{"compound": "Ge₃C₂", "space_group": "Imm2", "method": "MS2", "DOS within ~0.4 eV of E_F [states/eV per atom]": 0.061}
{"compound": "ordered RhNiAs₀.₅P₀.₅", "space_group": "P4mm", "system": "Cu replacing Rh (next to 1 P), on 1 of 8 sublattice sites", "method": "SCAN", "DOS within ~0.4 eV of E_F [states/eV per atom]": 0.367}
{"compound": "Ti₄WAl₂C₃", "space_group": "R3m", "system": "neutral Al-site vacancy (next to 6 Al and 6 Ti), supercell size: 40 atoms", "method": "DFT-PBEsol", "DOS within ~0.4 eV of E_F [states/eV per atom]": 0.448}
{"compound": "K₂IrBr₆", "space_group": "C2/m", "system": "neutral K-site vacancy, supercell size: 36 atoms", "method": "DFT-r2SCAN", "DOS within ~0.4 eV of E_F [states/eV per atom]": 0.562, "spin polarization P close to the Fermi level [%]": -51.03, "largest single-site spin moment (m_max) [μB]": 0.688}